| Crystal | Symmetry | Theory | ΔEf [eV/atom] |
|---|---|---|---|
| BaMo2As2 | Immm, orthorhombic | r2SCAN | -0.63 |
| TiNi2P2 | P-3m1, trigonal | r2SCAN | -0.86 |